Calculated properties

Calculations on Ge(100)-(2×1) with singly H-capped dimer atoms and 1.6 O/nm² adsorbed (1.28 nm² slab cell) with r²SCAN+rVV10 (remark: a rebuilt layer, which a real surface needn't reach; from a provisional projection) yield a ⟨ICOHP⟩ of intact Ge–Ge back bonds, before modification, surface Ge sites taking up 1 added O of -5.22 eV and a mean ICOHP of the intact Ge–Ge back bonds after modification, for surface Ge bonded to 1 added O of -5.26 eV.